Simulation summary

gaseous CFCl2Br⁺, doublet, in loosely held pieces, cation of: bromodichlorofluoromethane
functional: ωB97X-D3(BJ)
Hirshfeld spin on each Cl: 0.00
spin population (Hirshfeld) of the bromine atom: 1.00

gaseous MoEtCl3⁻, quartet, anion of: trichloro(ethyl)molybdenum
functional: ωB97X-D3(BJ)
Hirshfeld spin on each Cl: 0.13